When the point defect Ru_i in cubic In2O3 is calculated with r²SCAN, the QTAIM charge of the Ru atom with the defect in the +5 charge state is 1.94 e, the QTAIM charge of the Ru atom with the defect in the +4 charge state is 1.67 e, the QTAIM charge of the Ru atom with the defect in the +3 charge state is 1.33 e and the QTAIM charge of the Ru atom with the defect in the +2 charge state is 0.96 e.

When Ru on Ge's site in α-GeTe (space group R3m) is calculated with r2SCAN+rVV10, the QTAIM charge of the Ru atom with the defect in the 0 charge state is 0.07 e, the QTAIM charge of the Ru atom with the defect in the -3 charge state is -0.34 e and the QTAIM charge of the Ru atom with the defect in the -4 charge state is -0.39 e.

When the point defect Ru_i in α-As2Te3 is calculated with r2SCAN+rVV10, the QTAIM charge of the Ru atom with the defect in the +2 charge state is 0.02 e and the QTAIM charge of the Ru atom with the defect in the 0 charge state is -0.03 e.

We ran r2SCAN+rVV10 on interstitial Ru in 2H-WS2 (space group P63/mmc) (remark: this charge state isn't settled) and found that its QTAIM charge of the Ru atom with the defect in the +1 charge state is 0.56 e and its QTAIM charge of the Ru atom with the defect in the 0 charge state is 0.43 e.

When interstitial Ru in diamond-cubic Ge (space group Fd-3m) is calculated with r²SCAN (remark: this charge state isn't settled), the QTAIM charge of the Ru atom with the defect in the 0 charge state is -0.37 e.

When the added Ru atom (originally bonded to 3 Ru) carrying 3 HCOO on adatom on Ru(0001) (surface area of 1.57 nm² per cell) is calculated with r2SCAN+rVV10 (remark: a state may be metastable; its electronic state is in doubt), the q_Bader(Ru) is 0.67 e, the total Bader charge of the ligands is -1.89 e, the outward relaxation of the Ru atom is -0.05 Å, the shortest bond length between the Ru atom and the surface is 2.38 Å and the number of bonds still linking the Ru atom to the surface is 3.

When the point defect Ru_Al in monoclinic InAl7N8 (space group Cm, No. 8) (ordered alloy, Wyckoff position 4b, coordinated by 4 N at an average distance of 1.90 Å) is calculated with r²SCAN, the QTAIM charge of the Ru atom with the defect in the +3 charge state is 1.62 e, the QTAIM charge of the Ru atom with the defect in the +2 charge state is 1.45 e, the QTAIM charge of the Ru atom with the defect in the +1 charge state is 1.25 e, the QTAIM charge of the Ru atom with the defect in the 0 charge state is 1.01 e and the QTAIM charge of the Ru atom with the defect in the -2 charge state is 0.39 e.

When the point defect Ru_Li in ferroelectric LiNbO3 is calculated with r²SCAN, the QTAIM charge of the Ru atom with the defect in the +1 charge state is 1.27 e and the QTAIM charge of the Ru atom with the defect in the -1 charge state is 0.74 e.

We ran r²SCAN on the point defect Ru_i in wurtzite BeO (space group P63mc, No. 186) and found that its QTAIM charge of the Ru atom with the defect in the +5 charge state is 2.07 e, its QTAIM charge of the Ru atom with the defect in the +4 charge state is 1.74 e, its QTAIM charge of the Ru atom with the defect in the +3 charge state is 1.34 e, its QTAIM charge of the Ru atom with the defect in the +2 charge state is 0.86 e, its QTAIM charge of the Ru atom with the defect in the +1 charge state is 0.33 e and its QTAIM charge of the Ru atom with the defect in the 0 charge state is -0.30 e.